Within PBEsol on HSE06 geometries, Mg<sub>Hf</sub>-V<sub>O</sub> in monoclinic hafnium(IV) oxide (P2<sub>1</sub>/c) (charge -1, spin 1/2, on the O site with 3 Hf at a mean 2.08 Å, about C1 symmetry) is found to have a total spin-up minus spin-down population of the Hf atoms of 0.60 electrons, a total spin-up minus spin-down population of the Mg atoms of 0.07 electrons and a total spin-up minus spin-down population of the O atoms of 0.33 electrons.